DFT results

compound	space group	case	theory	remark	top zone-centre optical mode [cm-1]
AgCu2Br4	I-4	in the AgCu2I4 lattice	PET-OMat-S (machine-learned potential)	without LO-TO splitting	154